{"compound": "InAl4P4Sb", "space_group": "R3m", "system": "+3% biaxial strain in the (0001) plane", "method": "r²SCAN", "me* [m0]": 0.38}
{"compound": "Be2Zn2S3Se", "space_group": "P3m1, trigonal", "method": "GGA-PBEsol", "remark": "doubtful", "me* [m0]": 0.21}
{"compound": "C5H4N2O3S2", "space_group": "P-1", "method": "HSE06+D3(BJ)", "me* [m0]": 2.28}
{"compound": "wurtzite GaAs", "system": "[0001], [1-100] shear strain component = +1.8%", "method": "v2-sregTM", "me* [m0]": 0.05, "observed": "unstrained GaAs (phase not stated): electron mass 0.067 m_e (zone centre)"}
{"compound": "CsMg4PAs2", "space_group": "P4/mmm, tetragonal", "method": "AM05", "remark": "doubtful", "me* [m0]": 0.34}
{"compound": "Hg3Zn5S7Se", "space_group": "P3m1, trigonal", "method": "AM05", "me* [m0]": 0.10}
{"compound": "Zn3P2O8", "space_group": "P-1, triclinic", "system": "[010] axis strained uniaxially by -2.25%", "method": "HSE", "me* [m0]": 0.44}
{"compound": "Sr2FeNbO6", "space_group": "I4/m, tetragonal", "method": "r²SCAN", "remark": "not the ground state; doubtful", "me* [m0]": 0.79}
{"compound": "YSc3In2N6", "space_group": "Amm2, orthorhombic", "system": "under biaxial strain of -1.2% in the (001) plane", "method": "rSCAN", "remark": "doubtful", "me* [m0]": 0.40}
{"compound": "LiTaS3", "space_group": "Pnma, orthorhombic", "method": "GGA-PBEsol", "remark": "doubtful: the gap is so narrow that the bands may be inverted", "me* [m0]": 0.54}
{"compound": "Ba2SrPbS4", "space_group": "P2/m, monoclinic", "method": "SCAN+rVV10", "remark": "doubtful", "me* [m0]": 0.48}
{"compound": "GaNF", "space_group": "C2/m, monoclinic", "method": "r²SCAN+rVV10", "me* [m0]": 0.79}